Crystal; Symmetry; Functional; Volume per atom [Å³/atom]
YMn2Al9; P6/mmm; r2SCAN; 16.3
Rb3Ag2NiBr9; P-3m1; r²SCAN+U+rVV10; 29.2
MgPt4Ge2; P42/mnm; r2SCAN; 16.8
Ta2PtCu; Pmm2; r2SCAN; 15.8
BeB12C2; R-3m; r2SCAN; 7.4
Cs2PoO3; P321; r²SCAN+rVV10; 25.9
C13H9NO4; P-1; r²SCAN+rVV10; 9.2
Rb2MgHg3F12; R-3m; r2SCAN; 18.9